compound, symmetry, system, method, remark, lattice strain perpendicular to the (001) planes [%]
L10 FeNi, P4/mmm, under biaxial strain of +1% in the (001) plane, DFT (PBEsol), -, -0.987
tin lead oxide (SnPbO2), P4mm, under biaxial strain of -3% in the (001) plane, PBE+D3(BJ), -, 3.293
lithium oxide (LiO8), C2/m, under biaxial strain of +2% in the (001) plane, PBE+D3(BJ), -, -0.978
intermetallic MnZn3, P4/mmm, under biaxial strain of -0.8% in the (001) plane, DFT (PBEsol), -, 0.875
intermetallic RuAl2, I4/mmm, under biaxial strain of -1% in the (001) plane, DFT (PBEsol), -, 0.856
MoSi2-type Al2Os, -, under biaxial strain of +1.6% in the (001) plane, DFT (PBE), -, -1.004
rubidium manganese antimonide (RbMnSb), P4/nmm, under biaxial strain of -1.5% in the (001) plane, DFT (PBEsol), -, 1.699
strontium lead titanium oxide (SrPbTi2O6), P4/mmm, under biaxial strain of -0.5% in the (001) plane, r2SCAN meta-GGA, -, 0.359
HfO2, P42/nmc, +4.5% biaxial strain in the (001) plane, DFT (PBEsol), -, -1.405
Ca2Pb3Sn3, P-4m2, +1.5% biaxial strain in the (001) plane, DFT (PBEsol), -, -1.711
CuGeInS4, I-4, under biaxial strain of -2.4% in the (001) plane, DFT (PBE), -, 2.704
strontium manganese sulfide (Sr2MnS4), I4/mmm, under biaxial strain of +3.6% in the (001) plane, DFT (PBEsol), -, -2.429
GeSc2Se2Te2, I-4m2, under biaxial strain of +1.5% in the (001) plane, DFT (PBEsol), -, -0.277
Br2Fe2O5Sr3, I4/mmm, under biaxial strain of +1% in the (001) plane, PBE+D3(BJ), not the ground state, -1.410
orthorhombic CuO2Sr, -, under biaxial strain of -1% in the (001) plane, DFT (PBE), doubtful, 0.575
NaKNiF4, I4mm, +1.2% biaxial strain in the (001) plane, DFT (PBEsol), -, -0.723